DFT results

tetragonal Cu2AsO4 (I4_1/amd), (001) facet / r²SCAN / surface energy γ 0.4 J m⁻²
orthorhombic Zr3Ge4SbTe (Amm2), (001) facet / r²SCAN / surface energy γ 0.1 J m⁻²
NiIrSb (P63/mmc), (10-11) surface, no spin / r²SCAN (remark: perhaps lowered by a distortion) / surface energy γ 0.6 J m⁻²
tetragonal Y3Ni8Ge8 (I4/mmm), (105) facet, non-spin-polarized / r²SCAN / surface energy γ 1.3 J m⁻²
hexagonal Ni3Ga2Ge (P6/mmm), (0001) facet, non-spin-polarized / r²SCAN / surface energy γ 1.3 J m⁻²
NaCl-type tin selenide, (210) facet / r2SCAN+rVV10 (remark: perhaps lowered by a distortion) / surface energy γ 0.3 J m⁻²
SmPt3Ge (P4mm), (111) surface / r²SCAN / surface energy γ 1.2 J m⁻²
HfMnRh2 (Fm-3m), (331) surface / r²SCAN / surface energy γ 2.2 J m⁻²
orthorhombic Li2MgCl4 (Imma), (110) facet / r2SCAN+rVV10 / surface energy γ 0.3 J m⁻²
brownmillerite-type dicalcium aluminate, (211) facet / r²SCAN / surface energy γ 1.6 J m⁻²
hexagonal ordered Zr0.5Ti0.5N (P6_3/mmc), (20-21) facet / r²SCAN / surface energy γ 2.0 J m⁻²
monoclinic OsIrSiP7 (Pc), (11-1) facet / r²SCAN (remark: may be polar) / surface energy γ 1.4 J m⁻²
triclinic CuGaCOCl4 (P-1), (111) facet / r2SCAN+rVV10 (remark: perhaps lowered by a distortion) / surface energy γ 0.2 J m⁻²
tetragonal ordered Rb0.5K0.5NbO3 (P4mm), (100) facet / r²SCAN / surface energy γ 1.0 J m⁻²
orthorhombic Sr2CaAlO4F (Ima2), (110) facet / r²SCAN / surface energy γ 1.0 J m⁻²
hexagonal LuHgHf2N2 (P6_3/mmc), (10-11) facet / r²SCAN / surface energy γ 1.8 J m⁻²